Computed values

| Compound | Symmetry | Case | Functional | Remark | Bulk resistivity at room temperature [micro-ohm cm] |
|---|---|---|---|---|---|
| InZnAuSc | F-43m, no. 216 | - | r2SCAN | doubtful: two programs disagree under PBEsol | 18 |
| Hf2CSe | P63/mmc | - | r2SCAN | - | 16 |
| SnCuSr | P63/mmc, no. 194 | - | r2SCAN | - | 33 |
| PdRuSc2 | P4/mmm, no. 123 | - | r2SCAN | - | 6 |
| GaNiTa | I4mm, no. 107 | - | r2SCAN | - | 16 |
| NbZrSiC | P63mc, no. 186 | - | r2SCAN | - | 34 |
| V2Ru3Zn | P4/mmm | - | r2SCAN | - | 35 |
| ZnSc2Hf | P4/mmm | on the lattice of MgSc2Hf | PBEsol | - | 77 |
| TiSc2C2 | C2/c, no. 15 | - | r2SCAN | doubtful | 60 |
| MgPt6Zn | Fm-3m | - | PBEsol | - | 14 |
| AlInLaGe2 | P3m1, no. 156 | on the lattice of SrInAlGe2 | PBEsol | - | 48 |
| Cu3In | Pm-3m | - | PBEsol | - | 5 |
| W3Ta2Nb | P4/mmm, no. 123 | - | PBEsol | - | 5 |
| Zr4CN3 | Cmmm, no. 65 | - | r2SCAN | - | 15 |
| V3WC4 | P-6m2, no. 187 | on the lattice of WMo3C4 | r2SCAN | doubtful | 114 |
| SnY2Se | R-3m, no. 166 | - | PBEsol | - | 52 |
| Mg2B | R-3m | - | r2SCAN | - | 7 |
| PtRu | P-6m2, no. 187 | - | r2SCAN | - | 23 |
| AlAuLa | C2/m, no. 12 | - | PBEsol | - | 42 |
| C15 Co2Zr | Fd-3m, no. 227 | +1.6% uniaxial strain along [001], other dimensions held | PBEsol | - | 46 |
| HfMoC | P31m | - | PBEsol | doubtful | 100 |
| InPd5 | P-6m2, no. 187 | on the lattice of Ag5In | r2SCAN | - | 55 |
| ZnNiY2 | Fm-3m, no. 225 | - | r2SCAN | - | 30 |
| RuB (ruthenium monoboride) | Immm, no. 71 | - | r2SCAN | - | 7 |